Computed values

Al$_2$Mg$_2$Se$_3$Te$_2$ (space group P$\bar{3}$m1)
functional: MGGAC
conduction-band effective mass: 0.35 m0